First-principles data

| Compound | Space group | Case | Functional | Volume [Å³ per atom] |
|---|---|---|---|---|
| orthorhombic PbSnMgTe₃ | Imm2 | +2% biaxial strain in the (100) plane | MACE-MPA-0 (machine-learned potential) | 32.6 |
| rhombohedral Mg₃VRh₄ | R3̄m | - | r2SCAN | 14.3 |